Task: estimate the BLYP result for a Mn atom occupying a Ta lattice site in cubic double perovskite TaAlSr2O6 (substitution level 1/4) (remark: doubtful: it includes the strain energy of another functional's geometry).
Answer: substitution energy 6.31 eV

Q: What does DFT (PBEsol) give for the (100) surface of TiSi2C3 in Imm2 (9.4 Å film)?
A: The E_surf is 2.28 J m⁻².

Q: What does DFT (PBEsol) give for a (100) slab of Rh5Ta4 (~8 Å thick ({110} of the parent cubic lattice), outermost Rh replaced by Co)?
A: The ⟨dNN⟩ is 2.492 angstrom, the vertical height h between the lowest and highest atoms is 7.009 angstrom and the first-neighbor distance from a substitutional site to the film's host atoms is 2.427 angstrom.

Task: estimate the DFT (r2SCAN) result for a Zr atom occupying a Hf lattice site (site 1 of 2) in tetragonal Pd12Hf3Ca in P4/mmm (substitution level 1/6).
Answer: lattice parameter along the a axis 4.002 angstrom, c-axis length 16.10 angstrom, ⟨dNN⟩ (dopant site, 12-fold coordination) 2.820 angstrom and volumetric strain based on volume per atom 0.179 %

Q: What does DFT (r2SCAN) give for the (110) tetragonal Ni2PdFeMn2 surface in P4mm (3.9 Å thick)?
A: The magnetic moment per atom is 2.25 μB per atom.

Q: What does WC give for the (11-20) rhombohedral La3P2 surface in R-3m (6.2 Å thick)?
A: The WF is 2.34 eV.

Q: What does r2SCAN+SOC give for a Ta atom occupying a Nb lattice site in cubic InNb3 in Pm-3n (substitution level 1/24)?
A: The substitution energy is 0.09 eV.

Q: What does hybrid DFT (HSE06) give for a Li atom occupying a Co lattice site in A15 CoV3 (substitution level 1/8)?
A: The substitution energy is 2.42 eV.

Task: estimate the PBEsol+DMFT result for an Al atom occupying a Co lattice site (next to 4 Co and 8 Ir) in orthorhombic Co3Ir5 in Cmmm (substitution level 1/12).
Answer: highest long-lived on-site d-electron moment in the paramagnetic (PM) phase 0.795 μB and largest instantaneous d-shell magnetic moment 1.644 μB

Task: estimate the DFT (PBEsol) result for a W atom occupying a Pd lattice site in orthorhombic Pd2B in Pnnm (substitution level 1/16).
Answer: substitution energy 2.10 eV

Q: What does hybrid DFT (HSE06) give for the (110) tetragonal IrRuO4 surface in I41md (6.7 Å thick)?
A: The DOS within ~0.2 eV of EF is 0.392 states/eV per atom.

Q: What does hybrid DFT (HSE06) give for the (100) orthorhombic Al2AuTi3 surface in Cmmm (5.8 Å thick)?
A: The theoretical Eg is 0.00 eV.